WC run on orthorhombic Ba₂SnOS₃ [Immm] finished: volume = 23.8 Å^3/atom
DD-r2SCANH run on CdI3 [C2] finished: onset energy of strong light absorption (abs. coeff. 10/μm) = 3.756 eV, optical reflectance for 589 nm light = 13.37 %, real part of the complex refractive index at 589 nm = 2.153, k at 589 nm = 0.000, real part of the complex refractive index at 193 nm = 1.807, k at 193 nm = 0.844
LAK run on tetragonal ZrNi₂P₂ [I4/mmm] finished: optical reflectance for 589 nm light = 52.29 %, real part of the complex refractive index at 589 nm = 3.028, k at 589 nm = 3.027, real part of the complex refractive index at 193 nm = 2.028, k at 193 nm = 2.192
r2SCAN50 run on rhombohedral CaTl₂MoWO₈ [R3m] finished: calculated min. direct gap = 7.155 eV
PET-OMAD-S (machine-learned potential) run on trigonal SrNiSO₆ [P312] finished: volume = 11.3 Å^3/atom
DFT (r2SCAN) run on cubic K₂LiGaF₆ [Fm-3m], 10 GPa finished: calculated min. direct gap = 8.256 eV
DFT (PBEsol) run on CoCuSn6 [R-3] finished: D(E) averaged from about 0.2 eV below to about 0.2 eV above E_F = 0.567 states/eV per atom
evGW0@r2SCAN run on monoclinic C₄HN₅ [P2₁/c], +1.5% [100] uniaxial strain finished: calculated E_gap = 7.25 eV